At the ωB97M-V//ωB97X-D3(BJ) level, the gas-phase dissociative electron attachment e⁻ + Cr(CO)4(NMe3) → Cr(CO)4⁻ + NMe3 (remark: not checked against measurements) shows a thermochemical reaction threshold ΔE(0 K) of -0.09 eV.

According to B2GP-PLYP-D3(BJ)//ωB97X-D3(BJ), the gas-phase dissociative ionization e⁻ + CoH(cod) → Co(cod)⁺ + H + 2 e⁻ (cod: 1,5-cyclooctadiene) (remark: not checked against measurements; the double hybrid and the other functionals disagree; a ground state's spin is unsure; spin-contaminated; an electronic state is unsure) has a thermochemical reaction threshold ΔE(0 K) of 7.16 eV.